| Compound | Space group | System | Theory | Remark | Result |
|---|---|---|---|---|---|
| (2×1)-reconstructed Si0.5Ge0.5(100) surface with each dimer atom terminated by one fluorine atom | - | etch step (*Ge)(*GeF)(*Si)SiF + F2(g) → (*GeF)(*Si)SiF2 + *GeF (F2 breaking the Si-Ge back bond), reacting Si initially bonded to F (1.59 Å), Si (2.35 Å), Ge (2.39 Å) and Ge (2.47 Å), breaking the 2.39 Å bond, cell area 1.22 nm² | r²SCAN+rVV10 | its k-points omit Γ, so the gap may be too wide; one random arrangement of the alloy | highest occupied orbital energy of the initial slab on the absolute vacuum scale -7.05 eV; slab conduction band minimum (CBM) including surface states, relative to vacuum, before reaction -5.64 eV; highest occupied energy level of the slab relative to vacuum after the reaction step and removal of any gaseous product -7.17 eV; vacuum-referenced energy of the slab's lowest unoccupied state after reaction and desorption of any volatile product -5.53 eV |
| monoclinic indium gallium zinc oxide (InGaZnO4) | P2/m | Hf-W pair (HfIn–WIn), cations ordered, sites In with 6 O at a mean 2.19 Å and In with 6 O at a mean 2.19 Å, net moment 1 μB at charge +3 and 2 μB at charge +2, taken in its metastable configuration at charge +2 | DD-r²SCAN | the pair isn't bound at some charges | generalized coordinate change ΔQ, charge states +3/+2 1.98 amu^½ Å; largest atom displacement on changing charge state, +3/+2 0.13 Å |
| an SnS-type monolayer of SiGeSe2 (Si and Se above, Ge and Se below) | - | in a form with the polar displacement along the diagonal, on its own relaxed lattice | DFT-r2SCAN | not checked against measurements; the gap closes away from the polar form, so it's sensitive to the k-mesh | energy relative to the polar phase 164.73 meV per 4-atom cell |
| monoclinic Ga2O3 | - | Al-Li pair (AlGa–LiGa), charge 0, spin 1, on the Ga site with 4 O at a mean 1.84 Å and the Ga site with 6 O at a mean 2.00 Å, about C1 symmetry | DD-PBE0 on HSE06 geometries | - | total net spin on aluminum atoms -0.01 electrons; total net spin on gallium atoms -0.03 electrons; total net spin on lithium atoms -0.01 electrons; total net spin on oxygen atoms 2.05 electrons |
| CH3NH* → CH3* + NH* on D0₂₃ ZrAl3(110) (Al-terminated) | - | - | optB88-vdW//rev-vdW-DF2 | not checked against measurements | reaction energy at infinite separation of the adsorbed species -0.30 eV |
| alpha-quartz SiO2 | P3221 | Al-Hf pair (AlSi–HfSi), C1 geometry, q = 0 | HSE06 at r²SCAN's lattice | - | average distance between the defect Al atom and 4 neighboring O atoms 1.736 Å |
| ZrO2:La (Pca2₁, 6.25% cation-site substitution, 1.56% of O sites vacant for charge balance) | - | (111) film, -2% biaxial strain, Zr30La2O63 SQS cell, homogeneous polarization switching via Pbcm with O crossing the cation planes | r²SCAN+rVV10 | not checked against measurements | ferroelectric switching barrier 112.1 meV per formula unit; end-point energy difference of the switching path (final minus initial) at fixed dopant arrangement 10.2 meV per formula unit; switched charge density along c divided by two (P_s) 63.9 μC/cm2; P_s (⊥ film plane) 38.2 μC/cm2 |
| gaseous GaH3(NHMe2) | - | name: (dimethylamine)trihydridogallium | binary-encounter-Bethe (BEB) theory on G0W0 levels//ωB97X-D3(BJ) | this method missed its lab check | peak electron-impact total ionization cross section (TICS) 12.9 Å² |
| InAlP2:Be (P-4m2, [Be] = 6.8×10²⁰ cm⁻³, 6.25% of Al sites) | - | chemically ordered alloy, periodic neutral impurities, r2SCAN lattice of the undoped host, spin-orbit coupling neglected | HSE06 on r²SCAN geometries | not checked against measurements | dopant scattering strength for holes 0.19 eV from the band edge at scattering vector 0.55 Å⁻¹, as rms matrix element times cell volume 25 eV Å³ |
| O2 as a molecular interstitial in an amorphous oxide with cation composition In:Ga = 1:5 | - | - | DD-PBE0 | a learned potential made the glass; not checked against measurements, and a related check on crystals missed | standard deviation of the transition level ε(0/-2) over void-adjacent sites 0.14 eV; standard deviation of the transition level ε(0/-1) over void-adjacent sites 0.31 eV; standard deviation of the transition level ε(-1/-2) over void-adjacent sites 0.11 eV |
| sinoite (Si2N2O) | - | Al-Al pair (AlSi–AlSi), charge 0, spin 1, about C1 symmetry, nucleus: N with 1 Si at 1.73 Å and 2 Al at 1.86 to 1.87 Å, with the most spin | PBEsol on HSE06 geometries | - | isotropic ¹⁴N hfcc 7.04 MHz; ¹⁴N dipolar HFCC A_dip (A∥ = A_iso + 2A_dip) 14.4 MHz; e²Qq/h (¹⁴N) 3.93 MHz; N↑ − N↓ in the atom's Voronoi cell 0.646 electrons |
| oxidative addition reaction MoI4 + N2H4 → Mo(NH2)2I4 in the gas phase | - | - | transition-state theory with Eckart tunneling on ωB97M-V//ωB97X-D3(BJ) | this method missed its lab check on rates; a lower saddle may exist; needs a change of spin, so may be far slower; may be far slower at low pressure; a path in another spin may be far faster | log10 reaction probability per collision (100 °C, triplet channel, high-pressure limit) -16.4; log10 reaction probability per collision (200 °C, triplet channel, high-pressure limit) -14.0; log10 reaction probability per collision (300 °C, triplet channel, high-pressure limit) -12.4; log10 reaction probability per collision (400 °C, triplet channel, high-pressure limit) -11.2 |
| beta-SiC | - | Zn-for-Si substitution (ZnSi), spin magnetic moments of 1 and 0 μB in charge states -1 and -2, respectively | DD-r²SCAN | such values missed their lab check | vertical emission energy for radiative electron capture at charge state -1 0.67 eV; vertical photoionization energy for electron emission from charge state -2 1.47 eV; vertical optical emission energy, defect to valence band, charge -2 before capture 1.14 eV; vertical optical transition energy for hole ionization at q = -1 1.93 eV |
| hydroxylated (0001) surface of α-Al2O3 at a bridging OH coverage of 15.3 nm⁻² | - | band of the Hf-O stretch of OH bonded to Hf (mixed with the symmetric Al-O stretch of OH bonded to two Al and Hf; one mode per cell) at the reacting site after the step O-HfCl3* + H2O → O-HfCl2(OH)* + HCl (earlier: HfCl4 binds at O-H and loses Cl as HCl), cell area 1.4 nm² | DFT-PBEsol | such values missed their lab check in r2SCAN+rVV10; the product may have lower forms; less sure, as it couples to atoms that were held | band position (harmonic approximation) 579 1/cm |
| a single Mg adatom on Si(100)-(2×1), with one Cl on each dimer atom | - | - | r²SCAN+rVV10 | this method missed its lab check on metal adatoms; one such structure, met by chance | E_ad from the free atom, after surface incorporation or rearrangement -2.355 eV |
| rutile TiO2 | P42/mnm | Cr on Ti's site, charge +1, spin 1/2, about C1 symmetry, nucleus: O with 1 Cr at 1.84 Å and 2 Ti at 2.00 to 2.07 Å, 1.84 Å from the atom with the most spin | r²SCAN on HSE06 geometries | - | ¹⁷O NQCC -2.91 MHz; N↑ − N↓ in the atom's Voronoi cell -0.002 electrons |
| an extra Y atom in amorphous SiO2 with one OH group to six Si | - | charge +2, Fermi level at mid-gap, mean over cells' lowest sites | DD-PBE0 on r²SCAN geometries | not checked against measurements; the glass is a bond-switching model | incorporation energy relative to an isolated Y atom -6.00 eV |
| solid C9H27Ge3P (SMILES [CH3][Ge]([CH3])([CH3])[P]([Ge]([CH3])([CH3])[CH3])[Ge]([CH3])([CH3])[CH3]) | - | molecular crystal, space group P21/c, 4 formula units per primitive cell, hypothetical packing copied from the Si analogue | r²SCAN-D4//rev-vdW-DF2 | the same calculation in rev-vdW-DF2 missed its lab check on differences between like compounds | ΔH_subl at T = 298 K 78.0 kJ/mol |
| monoclinic ZrO2 | - | F-Ti pair (FO–TiZr), minimum-energy configuration at every charge state | DFT-HSE06 | not checked against measurements | relaxation volume of the defect with charge 0 -3.2 Å³ |
| zinc-blende ZnS(110) with 1 ML of H2S (one per surface Zn), one-third dissociated into SH and H | - | band of the S-H stretch of hydrogen-bonded SH2 bonded to Zn (the lower in wavenumber of 2 such; one mode per cell), cell area 1.2 nm² | DFT-PBEsol | - | mean bond distance of the stretching bonds 1.424 Å |
| amorphous In-Zn oxide (In:Zn = 1:5) | - | O atom (bonded to 4 Zn; 2.87 Å from the defect) at an O vacancy (charge 0; the missing O was bonded to 4 Zn; nearest metals Zn at 1.6 Å, Zn at 1.8 Å, Zn at 1.8 Å, Zn at 2.2 Å and Zn at 2.7 Å) | LAK on r²SCAN geometries | such values missed their lab check; a learned potential made the glass; it may ionize in a larger cell | ¹⁷O QCC (C_Q) -2.39 MHz |
| hexagonal Ti | P63/mmc | isolated [0001] wire in vacuum, 0.58 nm in diameter,, 7 atoms per unit cell | PBEsol on rescaled r²SCAN geometries | partly reconstructed from the ideal cut; a lower magnetic state may have been missed | Fermi-level DOS per atom 1.49 states/(eV atom) |
| c-BN | - | B antisite on the N site (BN), charge -1, spin 1/2, about C3v symmetry, nucleus: B with 4 N at 1.56 to 1.57 Å, 4.02 Å from the atom with the most spin, mean of 3 alike | DFT-HSE06 | in a test radical the isotropic part was over 25% off the all-electron value | A(¹¹B) principal value (smallest in magnitude) 7.90 MHz; intermediate-magnitude principal value of the ¹¹B hyperfine tensor 8.24 MHz; boron-11 HFC principal value (largest in magnitude) 12.8 MHz; core polarisation term of the ¹¹B isotropic HFCC -1.19 MHz |
| bixbyite In2O3 | Ia-3 | N on O's site next to Ti on In's site, charge +3, spin 1/2, on the In site with 6 O at a mean 2.19 Å, about C1 symmetry, nucleus: O with 4 In at 2.09 to 2.30 Å, 3.24 Å from the atom with the most spin | r²SCAN on HSE06 geometries | - | ¹⁷O NQCC -1.76 MHz; N↑ − N↓ in the atom's Voronoi cell 0.013 electrons |
| Si-Si bond cleavage in Si(SiH3)(OH)2-SiH3 (a cluster model of silicon) by F⁻ in aqueous solution | - | no added explicit water, 1 mol L⁻¹ etchant, associative reaction path | DLPNO-CCSD(T)/CBS//B3LYP-D4 plus ωB97M-V/SMD solvation | this method missed its lab check; with so few waters the separated reactants lie too high, so the etchant seems too reactive | free energy of the pre-reaction complex with respect to the isolated reactants at 25 °C -40.3 kJ/mol; Gibbs free energy change at 25 °C from the separated reactants to transition state 1 (Si-F bond-forming step) -20.8 kJ/mol; G_rel of the 1st intermediate (adduct, T = 25 °C, referenced to separated reactants) -52.6 kJ/mol; Gibbs free energy of TS2 (Si–Si bond cleavage) relative to the separated reactants at 25 °C -48.2 kJ/mol; Gibbs energy of the 2nd intermediate with respect to the infinitely separated reactants at 25 °C (bond ruptured, new group attached to the centre) -57.6 kJ/mol; ΔG‡ for H transfer via TS3 measured from the separated reactants at 25 °C -52.2 kJ/mol |
| gas-phase protolysis Cu(P(CH3)3)Cp + HI → Cu(P(CH3)3)I + CpH | - | - | r²SCAN-D4//ωB97X-D3(BJ) | the same calculation in ωB97M-V missed its lab check on activation energies | enthalpic barrier at 298 K from infinitely separated reactants along the singlet reaction path -0.4 kJ/mol |
| bare (100)-oriented copper surface | - | surface Cu atom (bonded to 8 Cu, and to N of the adsorbate; 0.1 Å above the adsorbate-free surface's top heavy atom) beside intact adsorbed aniline, 0.99 nm⁻² coverage | r²SCAN+rVV10 | - | lower end of the Cu–Cu bond-length range 2.49 Å; d_max(Cu–Cu) 2.59 Å; d(Cu–N_ads) 2.23 Å |
| gaseous GeCl3I | - | name: trichloroiodogermane | G0W0@ωB97X-D3(BJ)//ωB97X-D3(BJ) | - | ionisation energy of occupied level 7, counted from the highest, degenerate levels grouped 14.6 eV; ionisation energy of occupied level 8, counted from the highest, degenerate levels grouped 18.1 eV |
| GaN(0001):F (3 F per 4 top Ga) | - | ligand transfer F* + SiCl2(CH3)2 → Cl* + SiFCl(CH3)2, which hands Cl to a top Ga atom (originally bonded to 3 N and 3 F), 1.40 nm² surface cell | ωB97M-V//r²SCAN+rVV10 | not checked against measurements; other bonds change too; the polar slab has an unscreened field | ΔE_ads before reaction (negative if bound) -1.36 eV; reaction energy ΔE = E(separated products) − E(separated reactants) -0.82 eV; ΔE from separated reactants to adsorbed products, prior to desorption -2.19 eV; E_des of the gaseous product 1.38 eV |
| a-In-Ga-O (cation ratio In:Ga = 1:1) | - | O atom (bonded to 1 In and 2 Ga; to 1 In and 3 Ga without the defect; 2.60 Å from the defect) at an O vacancy (charge +2; the missing O was bonded to 2 In and 2 Ga; nearest metals Ga at 2.0 Å, Ga at 2.1 Å, In at 2.4 Å, In at 2.5 Å and Ga at 3.2 Å) | HSE06 on r²SCAN geometries | such values missed their lab check; a learned potential made the glass | ¹⁷O QCC (C_Q) 5.08 MHz |
| OH⁻-induced splitting of the Si–N bond of the water-solvated silicon nitride cluster SiF3-NHSiH3 | - | microsolvated by 4 extra waters, 1 mol/L etchant, associative route | LC-ωPBE-D3(BJ)/SMD//B3LYP-D4 | this method missed its lab check; the vibrations don't confirm a saddle | G_rel of the Si–O bond-forming, H-transfer transition state TS1 (25 °C, zero at separated reactants) 28.8 kJ/mol |
| lone In adatom at a square-microfaceted A step on Zn(0001) | - | - | r²SCAN+rVV10 | - | d(Zn)_min at the bottom of the step 2.77 Å; QTAIM charge at the foot of the step 0.20 e; magnitude of the Hirshfeld-partitioned spin moment at the step foot 0.00 μ_B |